Computed values

DFT (r2SCAN) run on Rb2PdF2I2 (Pmm2) finished: highest Γ-point phonon frequency of the simulation cell = 386.8 cm-1
hybrid DFT (HSE06) run on Au2In2BiSb (P-4m2, tetragonal), +2% equibiaxial strain in (001) (remark: without LO-TO splitting) finished: highest phonon wavenumber at q = 0 (without LO–TO splitting) = 128 cm-1
SOGGA run on Cs4Ca2MgZnAs4 (I-42m) finished: electron effective mass m* = 0.17 mₑ
PET-OMat-S (machine-learned potential) run on BiAsO4 (bismuth(III) arsenate) (Pbcn, orthorhombic) finished: lowest optical phonon frequency at Γ (imaginary shown as negative) = 33.02 cm-1
PBEsol+DMFT run on W2MoCr (Fm-3m, cubic) finished: largest persistent d-electron local moment in the paramagnet = 0.169 Bohr magnetons, maximum instantaneous local moment of a d shell = 1.899 Bohr magnetons, quasiparticle mass enhancement = 1.142
DFT (r2SCAN) run on V2O5 (Pmmn), on the lattice of Ta2O5 finished: mean NN distance = 1.748 Å, mean bond length between the V site and its 6 nearest neighbours = 2.009 Å
hybrid DFT (HSE06) run on ordered Cs1.5K0.5AgSb (Pm, monoclinic) finished: E_form = -0.4 eV/atom
r2SCAN+SOC run on Rh2Sn3Pb (Fmm2, orthorhombic), at p = 3 GPa finished: electronic density of states near the Fermi level (within about 0.2 eV) = 0.379 states/eV per atom
rMS-RPBEl run on Li3Lu2ScTe6 (P-31m, trigonal) finished: E_form = -1.3 eV/atom
PET-OMAD-S (machine-learned potential) run on ScLa (P-3m1, trigonal) finished: cell volume per atom = 29 Å³/atom
EAM (force field) run on CoNiCuAl2 (P3m1, trigonal), [0001], [1-100] shear strain component = +3% finished: strain-induced change in total energy = 0.922 meV atom⁻¹, shear stress = 0.668 GPa
r2SCAN+D4 run on ordered Mg0.5Cd0.5Se0.75S0.25 (P1, triclinic) finished: calculated band gap = 1.8 eV
WC run on TeO3 (P6322) finished: E_form = -0.9 eV/atom; vs measured: TeO3 (R-3c): formation enthalpy = -352 kJ/mol, or -0.911 eV/atom
LDA+SOC run on TeCl3 (Cm), at 4 GPa finished: calculated smallest valence-to-conduction band gap at the same k-point = 2.466 eV
PBEsol+DMFT run on CrIrSe (Cmcm, orthorhombic), constrained to the CrIrTe lattice finished: largest persistent d-electron local moment in the paramagnet = 0.209 Bohr magnetons, maximum instantaneous local moment of a d shell = 2.012 Bohr magnetons, quasiparticle mass enhancement = 1.228
r2SCAN+D3(BJ) run on TeAsBr (P3m1, trigonal) finished: mh* (harmonic average over directions) = 0.651 mₑ
hybrid DFT (HSE06) run on TaMnCrS6 (Cm, monoclinic) (remark: doubtful: it includes the strain energy of another functional's geometry) finished: energy relative to the composition-weighted average of TaMn2S6 and TaCr2S6 in their C2/m forms = -69.68 meV atom⁻¹
SCAN+rVV10 run on ordered CsCl0.2I0.8 (Immm, orthorhombic) (remark: doubtful: it includes the strain energy of another functional's geometry) finished: E_form = -2.0 eV/atom
evGW0@r2SCAN run on ordered Si0.5Ge0.5 (P63mc, hexagonal) finished: calculated band gap = 1.1 eV; vs measured: Si0.5Ge0.5 (alloy, amorphous): optical gap = 1.43 eV (film, hydrogenated a-Si,Ge:H, about 50 at.% Ge, magnetron sputtered, Tauc plot)
PET-OMat-S+D3(BJ) (machine-learned potential) run on BiS2 (P21) finished: cell volume per atom = 23 Å³/atom
DD-r2SCANH+SOC run on Cu2ZnCl4 (P-42m) finished: calculated band gap = 4.3 eV
optPBE-vdW run on BaAuGaGe2 (I-4m2, tetragonal) finished: cell volume per atom = 24 Å³/atom
SevenNet-l3i5 (machine-learned potential) run on Pt2Cu3 (R-3m), +1.2% biaxial strain in the (0001) plane finished: strain-induced change in total energy = 4.192 meV atom⁻¹, avg. in-plane stress (+ = tension) = 3.998 GPa
PET-OMAD-S (machine-learned potential) run on Sr2Y2AgAuSe6 (Amm2, orthorhombic) finished: isotropic shear modulus μ (Hill approximation) = 15.84 GPa, Hill-averaged Young's modulus = 42.87 GPa, highest Γ-point phonon frequency of the simulation cell = 189.9 cm-1, energy relative to the composition-weighted average of SrYAgSe3 and SrYAuSe3 in their Cmcm forms = -0.282 meV atom⁻¹, Hill-averaged Poisson ratio = 0.353, polycrystalline longitudinal elastic wave velocity vl = 3.303 km/s